Simulation summary

Zr$_8$Mo$_4$CN$_3$ (P$\bar{3}$m1) | PET-OMAD-S (machine-learned potential) | E$_f$: -0.62 eV atom⁻¹
ordered Ga$_{0.75}$In$_{0.25}$As$_{0.75}$Sb$_{0.25}$ (Cm) | PBE+D3(BJ) (remark: doubtful: the cell isn't fully relaxed) | E$_f$: -0.21 eV atom⁻¹
TaSiC$_2$ (P6$_3$mc) | PBE (remark: doubtful: it includes the strain energy of another functional's geometry) | E$_f$: 0.09 eV atom⁻¹
AuGa$_4$ (Ccce) | PBEsol | E$_f$: -0.13 eV atom⁻¹
BeAu$_4$Se$_6$ (R$\bar{3}$m) | PBE | E$_f$: -0.08 eV atom⁻¹
TaHfC$_2$ (P$\bar{6}$m2) | PET-MAD-S 1.6 (machine-learned potential) | E$_f$: -0.30 eV atom⁻¹
RuNi$_2$Ge (Fm$\bar{3}$m) | PBE | E$_f$: 0.09 eV atom⁻¹
HfGeSi$_2$O$_8$ (I$\bar{4}$m2) | PBEsol | E$_f$: -2.52 eV atom⁻¹